| crystal | space group | case | functional | remark | ⁷⁵As isotropic hyperfine coupling constant a_iso [MHz] | ⁷⁵As dipolar hyperfine coupling A_dip (A∥ = A_iso + 2A_dip) [MHz] |
|---|---|---|---|---|---|---|
| zinc-blende GaAs | #216 | arsenic–vacancy complex (As_Ga–V_Ga), charge -2, spin 1/2, about Cs symmetry, nucleus: As with 3 Ga at 2.43 to 2.44 Å, 7.84 Å from the atom with the most spin | r²SCAN on HSE06 geometries | the isotropic part lacks core polarization; in a test radical the isotropic part was over 25% off the all-electron value | 97.7 | 5.13 |